Calculated properties

We ran r²SCAN on TcHg2F6 in P-1 and found that its Tc spin moment magnitude (with SOC) is 1.70 μ_B.

When K3PuBr6 in R-3 is calculated with r2SCAN+U, the Pu spin moment magnitude (with SOC) is 4.65 μ_B and the total spin moment (SOC included) is 4.86 μB per formula unit.

We ran r²SCAN on PtMgAsO6 in P-31c and found that its Pt spin moment magnitude (with SOC) is 0.18 μ_B and its total spin moment (SOC included) is 0.85 μB per formula unit.

We ran r²SCAN on PdIr2Ni in R-3m and found that its Ni spin moment magnitude (with SOC) is 0.57 μ_B and its total spin moment (SOC included) is 0.62 μB per formula unit.